Computed values

diffusion of Ag along the Cu(111)–TaN(0001) coincidence boundary, with Ta-terminated WC-type TaN, 4:3 coincidence cell, rotation angle 30°, TaN strained by -0.6% and -0.6% / PBEsol (remark: the same calculation in r2SCAN missed its lab check; an idealized interface) / Ag–V pair migration energy along [-101] (Cu sites) 0.71 eV / Ag–V pair migration energy along [1-21] (Cu sites) 0.71 eV